Computed values

We ran LDA on r2SCAN geometries on the (111) coherent twin boundary in CdSe (space group F4̄3m) (rotation twin) (remark: not checked against measurements) and found that its fault energy per unit area is 3.0 mJ/m².
We ran r²SCAN on a Ga atom (bonded to 5 O; 3.97 Å from the defect) at an O vacancy (charge +2; the missing O was bonded to 4 In; nearest metals In at 2.0 Å, In at 2.3 Å, In at 2.3 Å, In at 2.4 Å and Ga at 3.8 Å) in amorphous indium gallium zinc oxide with an atomic ratio of In:Ga:Zn = 2:3:1 (remark: such values missed their lab check; a learned potential made the glass; includes a lasting rearrangement of the glass; the sign means little, as η is near 1) and found that its gallium-71 quadrupolar coupling C_Q is -14.2 MHz and its quadrupolar asymmetry is 0.99.
We ran HSE06 on Nb on Sc's site in ScAl7N8 (space group Cm) (an ordered alloy) and found that its highest stable charge q is 2 e and its lowest stable charge state is -1 e.
We ran PBEsol on HSE06 geometries on vanadium (V, which isn't a vacancy) on Al's site in α-Al2O3 (space group R-3c) (charge -1, spin 3/2, about C3 symmetry, nucleus: Al with 6 O at 1.80 to 2.00 Å, 3.23 Å from the atom with the most spin, mean of 3 alike) and found that its e²qQ/h of ²⁷Al is -4.24 MHz and its Voronoi spin population of the atom is 0.004 electrons.
When the gas-phase dissociative ionization e⁻ + LaCl3(NHMe2) → LaCl3⁺ + HNMe2 + 2 e⁻ is calculated with CCSD(T)//ωB97X-D3(BJ) (remark: not checked against measurements), the thermochemical threshold Eth(0 K) is 11.68 eV.
We ran LAK on r2SCAN geometries on a Zn atom (bonded to 5 O; 2.53 Å from the defect) at interstitial H (charge -1; as a hydroxyl; nearest metals Zn at 2.4 Å, Zn at 2.5 Å, In at 2.7 Å, In at 2.8 Å and In at 3.0 Å) in amorphous In-Zn oxide (In:Zn = 2:1) (remark: such values missed their lab check; a learned potential made the glass; metals trap two of the electrons, and in HSE06 such forms are almost never as stable as charge +1; includes a lasting rearrangement of the glass) and found that its zinc-67 quadrupolar coupling C_Q is 23.0 MHz.
When a W-on-In substitution in hexagonal InN (defects of charge +3 at 1×10²⁰ cm⁻³, no scattering by free electrons or holes, mean over crystal directions) is calculated with HSE06 (partly with r2SCAN force constants) + T-matrix and Boltzmann transport (remark: the same calculation in r2SCAN missed its lab check on dopants that give free carriers; the defect's scattering is probably a little low; from a small supercell, whose images affect the defect strongly), the loss of lattice thermal conductivity (LTC) at 300 K is 59 % and the Δ(1/κ) at 300 K is 11 m K/kW.
We ran r2SCAN+rVV10//rev-vdW-DF2 on Al(C2H5)2Cl adsorbed on Al-terminated γ-TiAl(110) (remark: the same calculation in rev-vdW-DF2 missed its lab check on binding energies; some starts fell apart, so it may be short-lived; the slab's lower magnetic state isn't used) and found that its harmonic free energy of adsorption at 10 Pa and 200 °C is -0.28 eV, its harmonic free energy of adsorption at 10 Pa and 300 °C is 0.00 eV and its harmonic free energy of adsorption at 10 Pa and 400 °C is 0.28 eV.
We ran r2SCAN ΔSCF on r2SCAN+rVV10 geometries on a surface Ga atom (bonded to 2 As, and to O of the adsorbate; 0.6 Å below the adsorbate-free surface's top heavy atom) beside adsorbed atomic O on clean (110) surface of GaAs (surface coverage 0.74 nm⁻²) (remark: its lab check passed, but had no case like this; a bond of the surface opens) and found that its Ga 2p3/2 CLS relative to the substrate component is 0.31 eV, its initial-state Ga 2p3/2 chemical shift referenced to the substrate signal is -0.12 eV and its ΔBE_final(Ga 2p3/2) vs. substrate peak is 0.43 eV.
When Hf(NEtMe)4 adsorbed on hydroxylated monoclinic HfO2(-111), with 2.3 terminal OH, 2.3 bridging OH and 2.3 H2O per nm² (coverage 0.76 × 10¹⁴ cm⁻², molecular state) is calculated with RPBE-D3//r2SCAN+rVV10 (remark: not checked against measurements; at best metastable, as a reacted form is lower in r2SCAN+rVV10; a bond of the surface opens), the adsorption energy (negative if bound) is -1.13 eV.
When gaseous SiH(OSiH3) (name: hydrido(siloxo)silicon) is calculated with binary-encounter-Bethe (BEB) theory on G0W0 levels//ωB97X-D3(BJ) (remark: not checked against measurements), the total electron ionization cross section at 70 eV is 9.65 Å², the total electron ionization cross section at 100 eV is 9.16 Å², the total electron ionization cross section at 200 eV is 7.02 Å², the total electron ionization cross section at 500 eV is 4.01 Å² and the total electron ionization cross section at 1000 eV is 2.40 Å².
We ran binary-encounter-Bethe (BEB) theory on Hartree-Fock orbitals with an ωB97M-V threshold on gaseous TiCpBr2 (name: dibromo(cyclopentadienyl)titanium) (remark: not checked against measurements; its ionization threshold is unsure) and found that its Maxwellian electron-impact ionization rate coefficient at Te = 2 eV is 7e-16 m³/s and its Maxwellian electron-impact ionization rate coefficient at Te = 3 eV is 5.4e-15 m³/s.
We ran rev-vdW-DF2//r2SCAN+rVV10 on the reaction Hf(PMe3)* + PMe3(g) → Hf(PMe3)2* at a top Hf atom (originally bonded to 6 F) on amorphous HfOF₂ model (in-plane supercell area: 1.39 nm2) (remark: not checked against measurements; a state may be metastable; one site of one small amorphous model) and found that its ligand uptake energy (negative = exothermic) is -0.86 eV.
When a Ca-on-Ga substitution in monoclinic Ga₂O₃ (charge +1, spin 1, on the Ga site with 6 O at a mean 2.00 Å, about C1 symmetry, nucleus: O with 2 Ga at 1.88 Å and 1 Ca at 2.24 Å, 3.45 Å from the atom with the most spin) is calculated with r2SCAN on HSE06 geometries, the CQ(¹⁷O) is -6.39 MHz and the Voronoi spin population of the atom is 0.516 electrons.
We ran r²SCAN on GaSb (space group F-43m) doped with C to 1.1×10²¹ cm⁻³ (6.25% substitution of Sb) (periodic doping, neutral charge state, lattice vectors held at pristine r2SCAN+rVV10 values, SOC off) (remark: not checked against measurements) and found that its εv − εF is 0.326 eV and its depth of EF below the CB edge is 0.380 eV.
We ran r2SCAN+rVV10//rev-vdW-DF2 on the reaction Ni(dmap)* → Ni(CH3N(CH3)CH2C(CH3)O)* + H* on Al-terminated Ni2Al3(10-11) (dmap: 1-dimethylamino-2-propoxide) (remark: this method puts whole depositions too far uphill) and found that its reaction energy at infinite separation of the adsorbed species is 0.46 eV.
We ran ωB97X-D3(BJ) on the saddle point for the gas-phase TaH₂(CH₃)Cl₂ + SiH₄ → TaH₃Cl₂ + SiH₃CH₃ ligand-exchange reaction (on the singlet potential energy surface) and found that its unsigned imaginary frequency νi is 203 cm-1, its d(Ta–Si) of the additional bond between the reactants is 2.93 Å, its Mayer bond order of the additional Ta–Si bond between the two reactants is 0.33 and its q_Hirshfeld (first reactant fragment) is 0.08 e.
We ran harmonic transition-state theory on rev-vdW-DF2 on the reaction Al(Me-amd)I* → AlI* + Me-amd* on Al/Cu-terminated θ-CuAl2(101) (Me-amd: N,N'-dimethylacetamidinate) (remark: this method missed its lab check on barriers) and found that its log10(k1/s⁻¹), forward step, T = 200 °C is 3.5, its log10(k1/s⁻¹), forward step, T = 300 °C is 5.0, its log10(k1/s⁻¹), forward step, T = 400 °C is 6.0 and its log10 of the backward rate constant in site⁻¹ s⁻¹ at 300 °C and unit coverages is 7.9.
We ran optB88-vdW on rev-vdW-DF2 geometries on an ordered monolayer of the carboxylic acid C7HF5O2 (R-COOH → RCOO* + H*, R = pentafluorophenyl, H* on a surface anion) on clean wz-ZnO(101̄0) surface (areal density 3.98 nm⁻², 2-molecule supercell) (remark: this kind of calculation missed its lab check; such changes were mostly too negative) and found that its work function shift relative to the uncoated surface, from the vacuum potential step in the absence of band bending is 0.77 eV.
We ran PBE0-D3(BJ)/SMD//B3LYP-D4 on the aqueous cleavage of the In-N bond of InCl₂(H₂O)-NHIn(OH)₂(H₂O) (a cluster model of InN) by H₂O₂ (keeping its O-O bond) (plus 3 explicit H2O, etchant conc. 1 M, route beginning with attachment of the incoming group to the metal) (remark: this method missed its lab check; the change with temperature is unreliable; the metal has fewer neighbors than in many solids, so may react far more easily than its film; the metal may hold too few waters; ωB97M-V's barriers on metals are below measured ones; forms with a further bridge, which can be much lower, were left out) and found that its log₁₀(k_TST/s⁻¹) per bond (80 °C, [etchant] = 1 M) is 3.1.
When W(C₆H₆)₂(g) = W(s) + 2 C₆H₆(g) is calculated with ωB97M-V with measured sublimation enthalpies (remark: this method missed its lab check), the ΔHr at 298 K is -2.88 eV.
When an Y-on-Zr substitution neighboring a Ga-on-Hf substitution in HfO₄Zr (space group Pc) (polar orthorhombic phase, Hf and Zr in alternate (001) planes, charge -1, spin 1/2, about C1 symmetry, nucleus: Ga with 6 O at 1.98 to 2.06 Å, part of the defect, 2.0 Å from the atom with the most spin) is calculated with HSE06 (remark: this charge is never the stable one; the isotropic part lacks core polarization), the smallest-magnitude principal value of the ⁶⁹Ga hyperfine tensor is -79.4 MHz, the intermediate-magnitude principal value of the ⁶⁹Ga hyperfine tensor is -81.3 MHz and the gallium-69 hyperfine parameter along the principal axis of strongest coupling is -82.6 MHz.
We ran RPBE//rev-vdW-DF2 on CHCHCHCHCCHCH* dissociating to CHCHCCHCCHCH* + H* on Al/Cu-terminated η2-CuAl(001) (b < c < a) (remark: not checked against measurements) and found that its reaction energy at infinite separation of the adsorbed species is -0.04 eV.
We ran PBEsol ΔSCF on HSE06 geometries on an O atom (bonded to 1 Si at 1.58 Å and 1 Hf at 2.06 Å with an angle of 99°; 6.6 Å from the defect's centre; 0.6 Å into the amorphous SiO2 from the interface) at an O vacancy with added H (charge +1; 0.4 Å into the orthorhombic Hf0.5Zr0.5O2 from the interface) in a stack of o-phase Hf₀.₅Zr₀.₅O₂(100) on an amorphous SiO₂ layer (remark: atoms' shifts narrowly missed their lab check; one small model of the interface; the alloy is an ordered stand-in; includes a wider rearrangement of the stack; includes this model's interface dipole) and found that its O 1s core-level binding energy shift, referenced to the mean line inside orthorhombic Hf₀.₅Zr₀.₅O₂ without the defect is -0.06 eV, its initial-state contribution to the O 1s core-level shift, referenced to the mean line in defect-free orthorhombic Hf₀.₅Zr₀.₅O₂ is -0.81 eV and its final-state (screening) component of the O 1s binding-energy shift with respect to the mean peak position inside the orthorhombic Hf₀.₅Zr₀.₅O₂ without the defect is 0.75 eV.